DFT results

Crystal & Symmetry & Functional & Result \\
\hline
O$_{11}$SrTa$_4$ & P6$_3$22, hexagonal & r²SCAN & hole polaron coupling constant (Froehlich alpha) 5.19; polaronic binding energy of a hole 447 meV; average LO phonon energy 79 meV \\
CaSe$_3$Sr$_2$ & Immm, orthorhombic & r2SCAN+rVV10 and r2SCAN & hole polaron coupling constant (Froehlich alpha) 2.06; polaronic binding energy of a hole 58 meV; hole polaron effective mass 1.1 m_e; average LO phonon energy 27 meV \\
O$_9$P$_2$Se$_2$ & Cc, monoclinic & r²SCAN & hole polaron coupling constant (Froehlich alpha) 4.41; polaronic binding energy of a hole 312 meV; hole polaron effective mass 5.5 m_e; average LO phonon energy 66 meV \\
F$_7$NbSr & P2$_1$/m, monoclinic & r²SCAN & hole polaron coupling constant (Froehlich alpha) 11.7; average LO phonon energy 44 meV \\
Be2TeSe & I-42d & r²SCAN & hole polaron coupling constant (Froehlich alpha) 0.387; polaronic binding energy of a hole 25 meV; average LO phonon energy 65 meV \\
caesium tetrafluorobromate (CsBrF$_4$) & Immm, orthorhombic & r²SCAN & hole polaron coupling constant (Froehlich alpha) 13.8; average LO phonon energy 28 meV \\
B$_2$GeO$_6$Sr & R-3, rhombohedral & r²SCAN & hole polaron coupling constant (Froehlich alpha) 7.42; average LO phonon energy 64 meV \\
Nd$_2$(C$_3$H$_2$O$_6$)$_3$·6H$_2$O & R32, rhombohedral & r2SCAN+rVV10 and r2SCAN & hole polaron coupling constant (Froehlich alpha) 6.86; average LO phonon energy 62 meV \\
titanium(IV) fluoride (TiF$_4$) & P-1, triclinic & r2SCAN+rVV10 and r2SCAN & hole polaron coupling constant (Froehlich alpha) 10.5; average LO phonon energy 59 meV \\
Y2MoO6 & C2/c & r²SCAN & hole polaron coupling constant (Froehlich alpha) 5.75; average LO phonon energy 64 meV \\
Mg$_2$P$_2$Se$_6$ & C2/m, monoclinic & r2SCAN+rVV10 and r2SCAN & hole polaron coupling constant (Froehlich alpha) 0.854; polaronic binding energy of a hole 30 meV; hole polaron effective mass 0.93 m_e; average LO phonon energy 35 meV \\
HfS$_5$SeZr & Pm, monoclinic & r2SCAN+rVV10 and r2SCAN & hole polaron coupling constant (Froehlich alpha) 0.676; polaronic binding energy of a hole 23 meV; hole polaron effective mass 0.83 m_e; average LO phonon energy 34 meV \\
Bi(TeO3)F & Pca21 & r²SCAN & hole polaron coupling constant (Froehlich alpha) 7.00; average LO phonon energy 43 meV \\
CdI2-type nickel(IV) oxide & - & r2SCAN+U+rVV10 and r2SCAN+U & hole polaron coupling constant (Froehlich alpha) 0.504; polaronic binding energy of a hole 43 meV; hole polaron effective mass 2.9 m_e; average LO phonon energy 85 meV \\
AlInSe$_2$Te$_2$Zn & P1, triclinic & r2SCAN+rVV10 and r2SCAN & hole polaron coupling constant (Froehlich alpha) 0.654; polaronic binding energy of a hole 18 meV; hole polaron effective mass 0.40 m_e; average LO phonon energy 27 meV \\
α-SnF2 & C2/c & r²SCAN & hole polaron coupling constant (Froehlich alpha) 5.60; average LO phonon energy 38 meV \\
Sn$_2$O(C$_4$O$_4$)·H$_2$O & C2/m, monoclinic & r2SCAN+rVV10 and r2SCAN & hole polaron coupling constant (Froehlich alpha) 3.05; polaronic binding energy of a hole 126 meV; hole polaron effective mass 1.5 m_e; average LO phonon energy 40 meV \\
CuNb$_3$O$_8$ & P2$_1$/c, monoclinic & r²SCAN & hole polaron coupling constant (Froehlich alpha) 4.50; average LO phonon energy 66 meV \\
Ba$_4$Cu$_2$O$_7$ & P2$_1$/c, monoclinic & r²SCAN & hole polaron coupling constant (Froehlich alpha) 3.83; polaronic binding energy of a hole 165 meV; hole polaron effective mass 12 m_e; average LO phonon energy 41 meV \\
F$_{10}$HPPb$_2$ & P-1, triclinic & r2SCAN+rVV10 and r2SCAN & hole polaron coupling constant (Froehlich alpha) 11.7; average LO phonon energy 41 meV \\
BiP$_2$S$_6$Tl & P2$_1$, monoclinic & r²SCAN & hole polaron coupling constant (Froehlich alpha) 3.89; polaronic binding energy of a hole 73 meV; average LO phonon energy 18 meV \\
AlCo$_2$SbTa$_2$ & I-42d, tetragonal & r²SCAN & hole polaron coupling constant (Froehlich alpha) 0.288; polaronic binding energy of a hole 11 meV; hole polaron effective mass 0.77 m_e; average LO phonon energy 40 meV \\
Sr4Te3S & P2/c & r2SCAN+rVV10 and r2SCAN & hole polaron coupling constant (Froehlich alpha) 1.85; polaronic binding energy of a hole 44 meV; hole polaron effective mass 0.71 m_e; average LO phonon energy 23 meV \\
Ag$_6$Se$_8$TaV & P-4m2, tetragonal & r2SCAN+rVV10 and r2SCAN & hole polaron coupling constant (Froehlich alpha) 0.311; polaronic binding energy of a hole 6.2 meV; hole polaron effective mass 0.71 m_e; average LO phonon energy 20 meV \\
As$_2$Ru$_3$Ti$_2$ & R3m, rhombohedral & r²SCAN & hole polaron coupling constant (Froehlich alpha) 0.233; polaronic binding energy of a hole 8.8 meV; hole polaron effective mass 0.43 m_e; average LO phonon energy 38 meV \\
Bi$_2$Sn$_3$Te$_6$ & R-3m, rhombohedral & r2SCAN+rVV10 and r2SCAN & hole polaron coupling constant (Froehlich alpha) 0.320; polaronic binding energy of a hole 4.5 meV; hole polaron effective mass 0.19 m_e; average LO phonon energy 14 meV \\
BaCaN$_4$Ti$_2$ & P4mm, tetragonal & r²SCAN & hole polaron coupling constant (Froehlich alpha) 2.35; polaronic binding energy of a hole 120 meV; hole polaron effective mass 1.8 m_e; average LO phonon energy 50 meV \\
C$_4$H$_{14}$F$_5$N$_2$Sc & Ibam, orthorhombic & r2SCAN+rVV10 and r2SCAN & hole polaron coupling constant (Froehlich alpha) 10.7; average LO phonon energy 46 meV \\
Li$_5$O$_5$Ta & C2/m, monoclinic & r²SCAN & hole polaron coupling constant (Froehlich alpha) 5.03; polaronic binding energy of a hole 419 meV; average LO phonon energy 77 meV \\
Mg$_2$O$_8$Pd$_3$ & C2/m, monoclinic & r²SCAN & hole polaron coupling constant (Froehlich alpha) 1.37; polaronic binding energy of a hole 92 meV; hole polaron effective mass 3.4 m_e; average LO phonon energy 66 meV \\
BO$_6$Sc$_3$ & Cmc2$_1$, orthorhombic & r²SCAN & hole polaron coupling constant (Froehlich alpha) 3.64; polaronic binding energy of a hole 320 meV; average LO phonon energy 84 meV \\
CdCsSe$_3$Sm & Cmcm, orthorhombic & r2SCAN+rVV10 and r2SCAN & hole polaron coupling constant (Froehlich alpha) 2.48; polaronic binding energy of a hole 51 meV; hole polaron effective mass 1.3 m_e; average LO phonon energy 20 meV \\